DFT (PBEsol) gives Au₃CuNi₂Pt₆Co₄ [P1, triclinic] a mean Au–neighbor distance (12 nearest neighbors) of 2.766 angstrom.
DFT (r2SCAN) gives AlAu₃Ag₄Cu [Cm, monoclinic] a mean Au–neighbor distance (12 nearest neighbors) of 2.880 angstrom and a mean Cu–neighbor distance (12 nearest neighbors) of 2.808 angstrom.
DFT (r2SCAN) gives TiAu9 [C2/m] a mean Au–neighbor distance (12 nearest neighbors) of 2.911 angstrom.
DFT (PBEsol) predicts that Mg3PdAu5Zn3 [Imm2] has a mean Au–neighbor distance (12 nearest neighbors) of 2.886 angstrom.
DFT (PBEsol) predicts that AuAg₅Pd₃Mn₂ [Cm, monoclinic] has a mean Au–neighbor distance (12 nearest neighbors) of 2.809 angstrom and a mean Ag–neighbor distance (12 nearest neighbors) of 2.806 angstrom.
DFT (r2SCAN) gives Au₂Rh₆Ti [Immm, orthorhombic] a mean Au–neighbor distance (12 nearest neighbors) of 2.778 angstrom.
DFT (PBEsol) predicts that Au₂AgGe [Cmcm, orthorhombic] has a mean Au–neighbor distance (12 nearest neighbors) of 2.898 angstrom.
DFT (r2SCAN) gives AuCoIr₁₀ [C2/m, monoclinic] a mean Au–neighbor distance (12 nearest neighbors) of 2.750 angstrom and a mean Co–neighbor distance (12 nearest neighbors) of 2.716 angstrom.
DFT (r2SCAN) predicts that Au₃Pd₃V₂ [Fmmm, orthorhombic] has a mean Au–neighbor distance (12 nearest neighbors) of 2.822 angstrom.
DFT (PBEsol) gives Ir2Ni10Cu3Au [Pmmm] a mean Au–neighbor distance (12 nearest neighbors) of 2.568 angstrom.